With CCSD(T)//ωB97X-D3(BJ), we obtain for dissociative electron attachment to gas-phase GaH3(py) yielding H⁻ and GaH2(py) (py: pyridine) (remark: not checked against measurements) a thermochemical threshold E_th(0 K) of 2.74 eV.
With ωB97M-V//ωB97X-D3(BJ), we obtain for the gas-phase ion-pair formation e⁻ + Sc(MeCp)2 → Sc(MeCp)⁺ + MeCp⁻ + e⁻ (remark: not checked against measurements) a thermochemical threshold E_th(0 K) of 8.15 eV.
With B2GP-PLYP-D3(BJ)//ωB97X-D3(BJ), we obtain for the gas-phase dissociative electron attachment e⁻ + Ta(NtBu)(NMe2)3 → Ta(NMe2)3 + NtBu⁻ (remark: not checked against measurements) a thermochemical threshold E_th(0 K) of 6.18 eV.
With B2GP-PLYP-D3(BJ)//ωB97X-D3(BJ), we obtain for the gas-phase dissociative ionization e⁻ + WSCl → WS + Cl⁺ + 2 e⁻ (remark: not checked against measurements; a ground state's spin is unsure; spin-contaminated) a thermochemical threshold E_th(0 K) of 17.57 eV.
With B2GP-PLYP-D3(BJ)//ωB97X-D3(BJ), we obtain for the gas-phase dissociative electron attachment e⁻ + SiFClBr2 → SiClBr2 + F⁻ (remark: not checked against measurements) a thermochemical threshold E_th(0 K) of 3.03 eV.
Calculations on the gas-phase dissociative ionization e⁻ + TeMe(CF3) → Te(CF3) + CH3⁺ + 2 e⁻ with CCSD(T)//ωB97X-D3(BJ) (remark: not checked against measurements) yield a thermochemical threshold E_th(0 K) of 12.13 eV.
Calculations on the gas-phase dissociative electron attachment e⁻ + CHF2Cl → CF2Cl⁻ + H with CCSD(T)//ωB97X-D3(BJ) (remark: not checked against measurements) yield a thermochemical threshold E_th(0 K) of 2.29 eV.
Calculations on the appearance of O⁺ from gaseous SbO2(OH) under electron impact (co-products: SbO(OH) + 2 e⁻) with CCSD(T)//ωB97X-D3(BJ) (remark: not checked against measurements) yield a thermochemical threshold E_th(0 K) of 15.83 eV.
Calculations on the appearance of O⁺ from gaseous HfOCl2 under electron impact (co-products: HfCl2 + 2 e⁻) with CCSD(T)//ωB97X-D3(BJ) (remark: not checked against measurements; spin-contaminated) yield a thermochemical threshold E_th(0 K) of 20.74 eV.
With r2SCAN-D4//ωB97X-D3(BJ), we obtain for the gas-phase dissociative ionization e⁻ + Ru(chd)(CO)2 → Ru(CO)2 + chd⁺ + 2 e⁻ (chd: 1,3-cyclohexadiene) (remark: not checked against measurements) a thermochemical threshold E_th(0 K) of 10.54 eV.
With B2GP-PLYP-D3(BJ)//ωB97X-D3(BJ), we obtain for the gas-phase dissociative ionization e⁻ + ZrCl(OEt) → ZrCl + OEt⁺ (rearranged) + 2 e⁻ (remark: not checked against measurements; a ground state's spin is unsure) a thermochemical threshold E_th(0 K) of 11.69 eV.
With CCSD(T)//ωB97X-D3(BJ), we obtain for the gas-phase dissociative electron attachment e⁻ + In(SH)3 → In(SH)2⁻ + SH (remark: not checked against measurements) a thermochemical threshold E_th(0 K) of 0.38 eV.